Computed values

- Gd<sub>3</sub>Rb<sub>2</sub>TlS<sub>6</sub> in #12: B1WC (remark: doubtful: it includes the strain energy of another functional's geometry) energy of mixing from GdTlS2 and GdRbS2 in the R-3m structure -2.730 meV/atom